Calculated properties

When Zr2Ta3Al in R-3c is calculated with DFT (r2SCAN), the electron-phonon-coupling-weighted log-average phonon energy is 10.2 meV, the London magnetic penetration depth of the defect-free crystal from r2SCAN is 97 nm, the coherence length ξ of the defect-free superconductor calculated with the r2SCAN functional is 31 nm, the relative spread of the superconducting gap Δk across the Fermi surface in r2SCAN is 61 % and the electron–phonon coupling constant times mean square phonon energy in r2SCAN is 152 meV².